Simulation summary

Formula, Space group, Functional, Result
PdGeS3, Cmc21, r2SCAN+rVV10, me*[100] 0.64 m_0; electron effective mass along the c axis 3.2 m_0; conduction-band effective mass along b 10 m_0
monoclinic C₇H₅ClN₂O, #14, r2SCAN+rVV10, average volume per atom 10 Å³ per atom
rhombohedral C2 K1 O6 Sc1, #148, r2SCAN, O quadrupolar coupling constant CQ (absolute value) 7.67 MHz; highest NQR transition frequency for O 2.04 MHz
orthorhombic Am2 Cs1 Li1 O4, #63, r2SCAN, 6d-projected local density of states at the Fermi level per eV per americium atom 0.041; 5f-projected local density of states at the Fermi level per eV per americium atom 0.77; 2p-projected local density of states at the Fermi level per eV per oxygen atom 0.053